Simulation summary

HSE06-D3(BJ)//r2SCAN+rVV10 with a ωB97M-V cluster correction gives the etch step (*O)2SiF2 + CHF3(g) → (*O)SiF3 + *OCHF2 (CHF3 breaking the Si-O back bond) on low-quartz SiO2 (0001) surface covered with geminal silanols at 9.7 OH groups per nm² (1.44 nm² cell) (remark: not checked against measurements) an adsorption energy before reaction (negative if bound) of -0.29 eV and a reaction energy (from the separated reactants to the product) of 1.59 eV.
HSE06-D3(BJ)//r2SCAN+rVV10 predicts that the reaction Si2H6(g) → SiH3* + SiH3* (dissociative adsorption; the two halves go to the two atoms of one dimer) at whichever two nearby dimer atoms give the lowest path (bare Si and bare Si) on clean silicon (001) surface with a 2×1 reconstruction (2.36 nm² cell) (remark: not checked against measurements) has an adsorption energy before reaction (negative if bound) of -0.83 eV and a reaction energy (from the separated reactants to the product) of -2.72 eV.
HSE06-D3(BJ)//r2SCAN+rVV10 predicts that the reaction SiH3CH3(g) → SiH2CH3* + H* (dissociative adsorption; SiH2CH3 goes to the Ge atom and H to the Si atom) at the two atoms of one dimer (bare Si and bare Ge) on clean silicon (001) surface with a 2×1 reconstruction (2.36 nm² cell) (remark: not checked against measurements) has an adsorption energy before reaction (negative if bound) of -0.77 eV and a reaction energy (from the separated reactants to the product) of -2.12 eV.